Q: What does r²SCAN+rVV10 give for a neutral Zr-on-Hf antisite in HfZrSe2Te2 (P-3m1) (24-atom cell, from the pure elements) (remark: doubtful: it includes the strain energy of another functional's geometry)?
A: The defect formation energy is -0.21 eV.